[LDA] ZnCdNi4O8 (space group F-43m) (remark: doubtful: the cell and its end members may not have kept one structure): CdNi2O4–ZnNi2O4 mixing energy (Fd-3m endmembers as reference) = 13.64 meV per atom